At the r2SCAN meta-GGA level, a pair made of substitutional P on the Si site and substitutional C on the Si site in beta-Si$_3$N$_4$ (space group P6$_3$/m, hexagonal) (net charge -1 e) shows a N Bader charge (one atom, 5.5 Å from the defect center) of -2.29 e.

According to r²SCAN on r²SCAN+rVV10 geometries, an N atom (in N2, which has no bond to the surface; bonded to N; one of 2 alike) of reacted N2O (split into N2 (with no bond to the surface) and O (on Si)) on Cl-covered Si(100)-p(2×1) with all dimers doubly occupied (one Cl per dimer Si) (areal coverage of 0.85 per square nanometer) (remark: other products may be lower; less sure, as electrons probably drifted into a level that the hole pulls down; a charge-transfer final state, so the main line may lie higher) has a Bader charge on core-ionised N, counting the hole's positive charge of -0.57 e and a Bader electron gain ΔN of the adsorbate in response to core ionization (overestimates the transferred charge) of 0.54.

According to r²SCAN on r²SCAN+rVV10 geometries, an N atom (in C7H12HfNO2; bonded to 2 C and Hf; accepting an H bond from O) of the adsorbed product of the step O-Hf(C5H5)(NMe2)2* + H2O2 → O-Hf(C5H5)(NMe2)(OOH)* + HNMe2 (earlier: HfCp(NMe2)3 binds at O-H and loses NMe2 as HNMe2) on α-cristobalite SiO$_2$(101) surface with 4.9 single silanol groups per nm² (areal coverage of 0.61 per square nanometer) (remark: the product may have lower forms) has a N Bader charge (ground state) of -1.30 e, a Bader charge on core-ionised N, counting the hole's positive charge of -1.20 e and a Bader electron gain ΔN of the adsorbate in response to core ionization (overestimates the transferred charge) of 0.14.

According to r²SCAN on r²SCAN+rVV10 geometries, an N atom (bonded to 2 C and Ta; N-C 1.40 to 1.46 Å, N-Ta 2.07 Å; one of 3 alike) of intact adsorbed Ta(NMe2)5 on Ir(111) slab with a p(2×2) array of O adatoms in threefold fcc positions (¼ monolayer) (areal coverage of 0.98 per square nanometer) (remark: at best metastable, as a reacted form is lower) has a N Bader charge (ground state) of -1.26 e, a Bader charge on core-ionised N, counting the hole's positive charge of -1.21 e, a Bader electron gain ΔN of the adsorbate in response to core ionization (overestimates the transferred charge) of 0.57 and a spread of the N 1s initial-state shifts across like atoms (highest minus lowest) of 0.16 eV.

At the r2SCAN meta-GGA level, substitutional Nb on the Ga site in alpha-GaN (net charge +2 e) shows an average Bader charge of 4 N atoms 1.9 Å from the defect center of -1.57 e, a N Bader charge (one atom, 3.2 Å from the defect center) of -1.62 e, an average Bader charge of 3 Ga atoms 3.2 Å from the defect center of 1.62 e and an average Bader charge of 9 Ga atoms 3.3 Å from the defect center of 1.62 e.

According to r²SCAN on r²SCAN+rVV10 geometries, a surface N atom (bonded to 3 H and Hf; donating an H bond to O; 0.9 Å above the adsorbate-free surface's top heavy atom) beside reacted acetylacetone (enol) (split into C5H7O2 (on Hf) and H (on N)) on aminated monoclinic HfO$_2$(001) (bridging NH$_2$: 3.8 nm⁻², bridging OH: 3.8 nm⁻²) (areal coverage of 0.95 per square nanometer) (remark: the surface is metastable, as it has a lower form; other products may be lower) has a N Bader charge (ground state) of -1.28 e and a Bader charge on core-ionised N, counting the hole's positive charge of -1.34 e.

According to r²SCAN on r²SCAN+rVV10 geometries, an N atom (bonded to 2 C and Ta, and to Ru of the surface; one of 2 alike) of intact adsorbed Ta(NMe2)5 on clean (110) surface of RuAl (areal coverage of 1.00 per square nanometer) (remark: at best metastable, as a reacted form is lower) has a N Bader charge (ground state) of -1.19 e, a Bader charge on core-ionised N, counting the hole's positive charge of -1.17 e and a Bader electron gain ΔN of the adsorbate in response to core ionization (overestimates the transferred charge) of 0.70.

At the r²SCAN on r²SCAN+rVV10 geometries level, an N atom (bonded to 2 C and Hf, and to Ti of the surface; N-C 1.47 Å, N-Hf 2.16 Å, N-surface Ti 2.29 Å) of intact adsorbed HfCp(NMe2)3 on clean (100) surface of TiN (areal coverage of 0.86 per square nanometer) (remark: the hole is probably overscreened in this small cell) shows a Bader charge on core-ionised N, counting the hole's positive charge of -1.21 e and a Bader electron gain ΔN of the adsorbate in response to core ionization (overestimates the transferred charge) of 0.66.

According to r²SCAN on r²SCAN+rVV10 geometries, an N atom (in C6H18HfN3; bonded to 2 C and Hf, and to Ru of the surface) of the adsorbed product of the step Hf(NMe2)4 → Hf(NMe2)3* + NMe2* on (2×2)-O/Ru(0001) (0.25 ML, hcp hollow) (areal coverage of 0.99 per square nanometer) (remark: the product may have lower forms) has a N Bader charge (ground state) of -1.21 e, a Bader charge on core-ionised N, counting the hole's positive charge of -1.18 e and a Bader electron gain ΔN of the adsorbate in response to core ionization (overestimates the transferred charge) of 0.59.

At the r²SCAN on r²SCAN+rVV10 geometries level, an N atom (bonded to 2 C and Sn; one of 3 alike) of gaseous tris(dimethylamido)(methyl)tin (SnMe(NMe2)3) (isolated molecule) shows a N Bader charge (ground state) of -1.30 e and a Bader charge on core-ionised N, counting the hole's positive charge of -1.19 e.

At the r2SCAN meta-GGA level, a pair made of a N vacancy defect and substitutional C on the N site in wurtzite AlN (space group P6$_3$mc, hexagonal) (net charge 0 e) shows an average Bader charge of 2 N atoms 3.4 Å from the defect center of -2.40 e, a N Bader charge (one atom, 3.7 Å from the defect center) of -2.40 e, an Al Bader charge (one atom, 4.4 Å from the defect center) of 2.40 e and an average Bader charge of 2 N atoms 4.4 Å from the defect center of -2.40 e.

According to r²SCAN on r²SCAN+rVV10 geometries, an N atom (in C6H18HfN3; bonded to 2 C and Hf; one of 2 alike) of reacted Hf(NMe2)4 (split into C6H18HfN3 (on Mo and O) and C2H6N (on Mo)) on Mo(110)-(2×1) with 0.5 ML of O in threefold hollow sites (areal coverage of 0.89 per square nanometer) (remark: other products may be lower) has a N Bader charge (ground state) of -1.30 e and a spread of the N 1s initial-state shifts across like atoms (highest minus lowest) of 0.10 eV.

According to r²SCAN on r²SCAN+rVV10 geometries, an N atom (bonded to H and 2 C, and to W of the surface) of intact adsorbed imidazole on pristine W(110) (areal coverage of 0.88 per square nanometer) has a N Bader charge (ground state) of -1.17 e, a Bader charge on core-ionised N, counting the hole's positive charge of -1.17 e and a Bader electron gain ΔN of the adsorbate in response to core ionization (overestimates the transferred charge) of 0.71.

According to r²SCAN on r²SCAN+rVV10 geometries, an N atom (bonded to 2 C and Sn) of intact adsorbed Sn(NMe2)4 on amorphous InGaZnO4 with 6.9 OH per nm² (coverage 0.86 per nm²) (remark: one small patch, and a learned potential made the glass; the surface is metastable, as it has a lower form; at best metastable, as a reacted form is lower) has a N Bader charge (ground state) of -1.29 e, a Bader charge on core-ionised N, counting the hole's positive charge of -1.20 e and a Bader electron gain ΔN of the adsorbate in response to core ionization (overestimates the transferred charge) of 0.16.

At the r2SCAN meta-GGA level, one N atom captured by the Si monovacancy in IrSi (space group Pnma, orthorhombic) (4 Ir neighboring N, with off-lattice displacement of host Ir) shows a QTAIM atomic charge q(N) of -0.83 e and a N Bader volume of 8.5 Å3.

According to r2SCAN meta-GGA, N$_{i}$ migration in TiSi$_2$ (space group Fddd, orthorhombic) (a < b < c, at the highest saddle point for diffusion in the (001) plane, N coordinated by 3 Si and 2 Ti) has a QTAIM atomic charge q(N) of -1.87 e and a N Bader volume of 10.9 Å3.

At the r2SCAN meta-GGA level, a pair made of a N-on-O antisite defect and substitutional F on the O site in sinoite (Si$_2$N$_2$O) (net charge 0 e) shows an average Bader charge of 2 N atoms 3.7 Å from the defect center of -2.30 e and an average Bader charge of 2 N atoms 3.8 Å from the defect center of -2.31 e.

At the r2SCAN meta-GGA level, an N atom (bonded to 5 Ti at 2.07 to 2.19 Å and 1 La at 2.85 Å; bonded to the added La; in the electrode's outer plane against the amorphous HfO2) at La on Hf's site (2.9 Å into the amorphous HfO2 from the electrode's outer plane) in a stack of amorphous HfO2 and amorphous SiO2 between TiN(001) electrodes with 1.7 more O per nm² (remark: one small model of the interface; includes a wider rearrangement of the stack) shows a N Bader charge (ground state) of -1.76 e.

According to r2SCAN meta-GGA, N in an interstitial position in ordered Hf$_{0.5}$Zr$_{0.5}$O$_2$ (space group Pc, monoclinic) (polar orthorhombic phase, Hf and Zr in alternate (001) planes, charge +3, atom: N with 3 O at 1.43 Å, 2 Hf at 2.26 to 2.38 Å and 1 Zr at 2.93 Å, part of the defect) has a net Bader charge on N in the ground state of 0.34 e.

According to r2SCAN meta-GGA, N in an interstitial position in sapphire (Al$_2$O$_3$) (charge +3, atom: N with 3 O at 1.42 to 1.46 Å and 2 Al at 2.19 to 2.29 Å, part of the defect) (remark: metastable, as the same atoms form a lower defect) has a net Bader charge on N in the ground state of 0.39 e.

According to r2SCAN meta-GGA, substitutional C on the B site in h-BN (at the measured lattice, charge +1, atom: N with 1 C at 1.37 Å and 2 B at 1.49 Å, 1.4 Å from the defect) has a net Bader charge on N in the ground state of -1.81 e and a shift in the QTAIM atomic charge of N from its value in the defect-free crystal of 0.41 e.

At the r²SCAN on r²SCAN+rVV10 geometries level, an N atom (in N2; bonded to N, and to Ni of the surface) of reacted N2O (split into N2 (on Ni) and O (on Al and Ni)) on clean (110) surface of NiAl (areal coverage of 1.08 per square nanometer) (remark: other products may be lower) shows a N Bader charge (ground state) of -0.52 e, a Bader charge on core-ionised N, counting the hole's positive charge of -0.82 e and a Bader electron gain ΔN of the adsorbate in response to core ionization (overestimates the transferred charge) of 0.94.

According to r2SCAN meta-GGA, an extra N atom in amorphous TiSi (in one cell, at the highest saddle of the easiest endless path, with nearby atoms Si 1.81, Si 1.89, Ti 2.03, Ti 2.07, Ti 2.24 Å away) (remark: a learned potential made the glass) has an atoms-in-molecules (AIM) net charge on the N atom of -2.14 e, a rough estimate of the partial volume of nitrogen of 6.5 Å3 and a largest single-atom displacement in the host matrix (species: Si) of 0.59 angstrom.

At the r²SCAN on r²SCAN+rVV10 geometries level, an N atom (in F2N; bonded to 2 F, and to Ge of the surface) of reacted NF3 (split into F2N (on Ge) and F (on Ge)) on p(2×2) asymmetric-dimer reconstruction of clean Ge(100) (areal coverage of 0.78 per square nanometer) (remark: other products may be lower; less sure, as electrons probably drifted into a level that the hole pulls down) shows a Bader charge on core-ionised N, counting the hole's positive charge of 0.05 e and a Bader electron gain ΔN of the adsorbate in response to core ionization (overestimates the transferred charge) of 0.56.